Crystal, Case, Functional, Remark, Quadrupole coupling C_Q of ⁶⁷Zn [MHz]
melt-quenched amorphous InGaZnO4 (quench rate 270 K/ps), "Zn atom (bonded to 4 O at 1.92 to 2.12 Å), defect-free quenched configuration #5", HSE06 on r2SCAN geometries, such values missed their lab check; a learned potential made the glass, 25.3